DFT results

Within optB88-vdW//rev-vdW-DF2, Al(N(CH3)2)3 adsorbed on a (100)-oriented, aluminum-terminated NiAl substrate (remark: the same calculation in rev-vdW-DF2 missed its lab check) is found to have a binding energy to the surface (negative if bound) of -3.52 eV and a formation energy taking Al(s), CH4(g), NH3(g) and H2(g) as the reference states of 1.11 eV.